Computed values

* Ti2CdPb [Pmmm], -1.5% biaxial strain in the (001) plane: WC density of states within about 0.2 eV of the Fermi level 0.829 states/eV per atom, mean Fermi velocity 3.073 10⁵ m/s, energy relative to the unstrained cell 5.540 meV/atom, mean in-plane stress, positive in tension -3.079 GPa